compound; case; theory; remark; result
a free-standing (-111) film of 5 cation layers cut from monoclinic (P21/c) Hf0.5Zr0.5O2; Hf and Zr in alternate planes, with 4 × (O replaced by NH) on each face per 44 Å² cell; r²SCAN+rVV10; "not checked against measurements; sensitive to the arrangement of H"; "⟨M–O⟩ bond length of 3-coordinated O at the higher-vacuum-level termination 2.12 Å; mean QTAIM charge of O coordinated by 3 cations at the surface with the higher vacuum level -1.33 e; ⟨M–O⟩ bond length of 4-coordinated O at the higher-vacuum-level termination 2.20 Å; mean QTAIM charge of O coordinated by 4 cations at the surface with the higher vacuum level -1.36 e"
the reaction Mo((CH3)3CN)(NH)* → Mo((CH3)3CN)* + NH* on Mo/N-terminated β-Mo2N(001); -; harmonic transition-state theory on r²SCAN+rVV10//rev-vdW-DF2; "the same calculation in rev-vdW-DF2 missed its lab check on barriers; the program warned about an electronic state"; "decadic logarithm of the forward rate coefficient in s⁻¹ at 200 °C -4.0; decadic logarithm of the forward rate coefficient in s⁻¹ at 300 °C -1.0; decadic logarithm of the forward rate coefficient in s⁻¹ at 400 °C 1.1; log10(k_rev/s⁻¹) at 300 °C, per site at unit coverages 8.3"
amorphous In-Ga-Zn-O (In:Ga:Zn = 1:1:4); "O atom (bonded to 1 Ga and 2 Zn; to 1 In, 1 Ga and 2 Zn without the defect; 2.83 Å from the defect) at an O vacancy holding one H (charge -1; as H on metal; the missing O was bonded to 1 In and 2 Zn; nearest metals Zn at 1.9 Å, Zn at 1.9 Å, In at 2.5 Å, Zn at 3.0 Å and Ga at 3.1 Å)"; r²SCAN; "not checked against measurements; a learned potential made the glass; metals trap two of the electrons, and in HSE06 such forms are almost never as stable as charge +1; includes a lasting rearrangement of the glass; without the cell's charged background, about 0.2 eV higher per unit of positive charge; with the core hole its sign may differ"; "initial-state O 1s core-level binding energy shift relative to the O average in the defect-free film -0.03 eV; defect-induced initial-state shift in the O 1s binding energy of the same atom -0.18 eV"
IrI2* on Si-terminated IrSi(011) (setting with b < a < c); -; rev-vdW-DF2; -; "nearest surface Si distance from adsorbate Ir 2.26 Å; shortest bond from adsorbate Ir to surface Ir 2.66 Å; nearest surface Ir distance from adsorbate I 2.99 Å; maximum Ir–I bond distance in the adsorbate 2.68 Å"
the gas-phase reaction Te(NCO)2 → Te(NCO) + NCO; -; ωB97M(2)//PBE0-D3(BJ); not checked against measurements; bond dissociation enthalpy (BDE) at 298 K 251.8 kJ/mol
amorphous Ga-Zn oxide (Ga:Zn = 2:1); "H atom (of a hydroxyl; nearest O at 0.974 and 2.04 Å; its O has Ga at 1.98 Å (which has 4 O), Zn at 2.04 Å (4 O), Zn at 2.05 Å (4 O)) at an O vacancy holding two H (charge +2; as one H on metal and a hydroxyl; the missing O was bonded to 3 Ga; nearest metals Ga at 1.6 Å, Ga at 2.0 Å, Ga at 2.3 Å, Zn at 3.1 Å and Ga at 3.2 Å)"; r²SCAN; "such values missed their lab check, which had only other elements; a learned potential made the glass"; "C_Q (e²qQ/h) of ²H 0.270 MHz; quadrupolar asymmetry parameter ηQ 0.03"
reaction Ru(CH2)Cp(CO)2* → RuCp(CO)2* + CH2* on Ru(0001); -; rev-vdW-DF2; this method puts whole depositions too far uphill; reaction energy at infinite separation of the adsorbed species -0.72 eV
amorphous In-Ga-Zn-O (In:Ga:Zn = 3:1:1); "H atom (of a hydroxyl; nearest O at 0.993 and 1.65 Å; its O has Ga at 1.88 Å (which has 4 O), In at 2.36 Å (5 O)) at an O vacancy holding two H (charge +2; as one H on metal and a hydroxyl; the missing O was bonded to 3 In and 1 Ga; nearest metals Ga at 1.7 Å, In at 2.3 Å, In at 2.6 Å, In at 2.9 Å and In at 3.3 Å)"; HSE06 on r²SCAN geometries; "such values missed their lab check, which had only other elements; a learned potential made the glass"; "C_Q (e²qQ/h) of ²H 0.205 MHz; quadrupolar asymmetry parameter ηQ 0.11"